PdAuIn3 in P2/m, monoclinic, m/n superlattice, m = 1, n = 1 | PBEsol | volume: 20.8 Å^3/atom
LaRuAl3 in Pm-3m, cubic | PBEsol | volume: 20.6 Å^3/atom
FeRuAlP in Pmm2, orthorhombic, m/n superlattice, m = 2, n = 2 | SevenNet-l3i5 (machine-learned potential) | volume: 13.5 Å^3/atom
SrNiSn in C2/m, monoclinic | SevenNet-0 (machine-learned potential) | volume: 25.1 Å^3/atom